ordered CdSe0.875Te0.125 (No. 6), V_{Se}⁰ defect (site 2 of 5), 32-atom simulation cell, with respect to the elemental phases | AM05 (remark: doubtful: it includes the strain energy of another functional's geometry) | ΔEf 2.99 eV
Sc4Ru7Ge6 (No. 229), Mn_{Ru} defect (6-fold site), site fraction 1/14 | r2SCAN+rVV10 | substitutional energy 0.40 eV